First-principles data

Formula	Symmetry	Case	Theory	Remark	Result
Ni$_2$Si	No. 62	free-standing (010) nanofilm (thickness 0.92 nm), 5 atomic layers, 300 K, current along [100], by projection on atomic spheres	r2SCAN	-	ballistic conductance projected onto layer 1 from the top (Ni + Si), normalized to the total 24.0 %; ballistic conductance projected onto layer 2 from the top (Ni + Si), normalized to the total 17.6 %; ballistic conductance projected onto layer 3 from the top (Ni + Si), normalized to the total 16.8 %; ballistic conductance projected onto layer 4 from the top (Ni + Si), normalized to the total 17.6 %; ballistic conductance projected onto layer 5 from the top (Ni + Si), normalized to the total 24.1 %
Ni	Fm-3m	free-standing 0.49 nm thick (110) film, 4 atomic layers, 300 K, current along [1-10], by projection on atomic spheres	PBEsol	-	fraction of the ballistic conductance carried by layer 1 from the top 26.2 %; fraction of the ballistic conductance carried by layer 2 from the top 23.8 %
Al$_3$Zr	No. 139	free-standing (101) nanofilm (thickness 2 nm), D023 structure, 41 atomic layers, both faces Al-terminated and cut 0.49 Å above the next Al layer, 300 K, current along [010], by projection on atomic spheres	r2SCAN	-	relative contribution of atomic layer 1 from the top (aluminum) to the ballistic conductance 2.3 %; relative contribution of atomic layer 2 from the top (aluminum) to the ballistic conductance 1.9 %; relative contribution of atomic layer 3 from the top (aluminum) to the ballistic conductance 1.2 %; relative contribution of atomic layer 4 from the top (zirconium) to the ballistic conductance 9.3 %; relative contribution of atomic layer 5 from the top (aluminum) to the ballistic conductance 0.9 %; relative contribution of atomic layer 6 from the top (zirconium) to the ballistic conductance 8.0 %
Co	No. 194	free-standing (0001) nanofilm (thickness 1.19 nm), 6 atomic layers, with 9.6 F atoms/nm² adsorbed in an ordered layer on the top face, 300 K, current along [11-20], by projection on atomic spheres	PBEsol	-	fraction of the ballistic conductance carried by layer 6 from the top 19.6 %
Mo	No. 229	free-standing (110) nanofilm (thickness 2.9 nm), 13 atomic layers, with 7.1 F atoms/nm² adsorbed in an ordered layer on the top face, 300 K, current along [1-1-1], by projection on atomic spheres	r2SCAN	-	fraction of the ballistic conductance carried by the adsorbed F atoms 0.4 %; fraction of the ballistic conductance carried by layer 1 from the top 9.0 %; fraction of the ballistic conductance carried by layer 2 from the top 6.1 %; fraction of the ballistic conductance carried by layer 3 from the top 6.7 %; fraction of the ballistic conductance carried by layer 4 from the top 6.9 %; fraction of the ballistic conductance carried by layer 5 from the top 7.3 %
AsNb	No. 109	free-standing (001) nanofilm (thickness 2.95 nm), 20 atomic layers, unlike faces with the top one Nb-terminated, 300 K, current along the more conductive in-plane <100> axis, by projection on atomic spheres	r2SCAN	magnetic here, unlike the bulk, perhaps spuriously	relative contribution of atomic layer 1 from the top (niobium) to the ballistic conductance 20.4 %; relative contribution of atomic layer 2 from the top (arsenic) to the ballistic conductance 1.5 %; relative contribution of atomic layer 3 from the top (niobium) to the ballistic conductance 10.4 %; relative contribution of atomic layer 4 from the top (arsenic) to the ballistic conductance 1.0 %; relative contribution of atomic layer 5 from the top (niobium) to the ballistic conductance 7.6 %; relative contribution of atomic layer 6 from the top (arsenic) to the ballistic conductance 1.0 %
Si$_2$Zr	No. 63	freestanding [001]-oriented nanowire, 1.56 nm in diameter,, 42 atoms per repeat, as Zr14Si28, 300 K, current along the wire, by projection on atomic spheres	r2SCAN	partly reconstructed from the ideal cut	ballistic conductance projected onto the under-coordinated atoms, normalised to the total 68.0 %
NiSi	Pnma	free-standing 1.28 nm thick (100) film, 20 atomic layers, both faces Si-terminated and cut 0.87 Å above the next Ni layer, with 5.4 O atoms/nm² adsorbed in an ordered layer on the top face, 300 K, current along [010], by projection on atomic spheres	r2SCAN	-	relative contribution of atomic layer 12 from the top (silicon) to the ballistic conductance 1.7 %; relative contribution of atomic layer 13 from the top (silicon) to the ballistic conductance 1.6 %; relative contribution of atomic layer 14 from the top (nickel) to the ballistic conductance 7.7 %; relative contribution of atomic layer 15 from the top (nickel) to the ballistic conductance 6.5 %; relative contribution of atomic layer 16 from the top (silicon) to the ballistic conductance 2.3 %; relative contribution of atomic layer 17 from the top (silicon) to the ballistic conductance 1.9 %